Crystal, Case, Method, Ligand carboxyl O–Ta Wiberg bond order, Smallest Ta–O(hydroxide) Wiberg bond index (WBI), max. WBI(Ta–OH)
neutral complex [Ta(C3H7NO2)(OH)5] in water, "octahedral, singlet, ligand bound by 1 carboxyl O, protonated at amine N; ligand, in any protonation state: β-alaninate", ωB97M-V/SMD//B3LYP-D4 with no outer waters, 0.41, 0.64, 0.86
aqueous [Ta(C2H3O2)(OH)5]⁻ ion, "octahedral, singlet, ligand bound by 1 carboxyl O; ligand, in any protonation state: acetate", ωB97M-V/SMD//B3LYP-D4 with no outer waters, 0.40, 0.75, 0.90